Computed values

Q: What does r2SCAN meta-GGA give for intermetallic Ni₂AuSn₄ in R3̄m?
A: The V/N is 19.7 Å³ per atom.

Task: estimate the r²SCAN+U result for CrRuF7 in P-1.
Answer: V/N 12.4 Å³ per atom

Task: estimate the r2SCAN meta-GGA result for dysprosium magnesium germanide (Dy₂MgGe₂) in P4/mbm.
Answer: V/N 22.1 Å³ per atom

Task: estimate the r2SCAN meta-GGA result for platinum boride (Pt₄B) in Pmma.
Answer: V/N 14.5 Å³ per atom

Q: What does r2SCAN meta-GGA give for cesium tin sulfide (Cs₂Sn₅S₁₁) in P1 (spin-restricted)?
A: The V/N is 30.5 Å³ per atom.

Q: What does DFT (PBE) give for praseodymium gold germanide (PrAuGe) in P6₃mc?
A: The V/N is 23.4 Å³ per atom.

Task: estimate the r2SCAN meta-GGA result for barium copper molybdenum oxide (Ba₂CuMoO₆) in I4/mmm.
Answer: V/N 13.4 Å³ per atom

Q: What does r²SCAN+rVV10 give for intermetallic NbMo₃Tc₃ in P6̄m2?
A: The V/N is 15.6 Å³ per atom.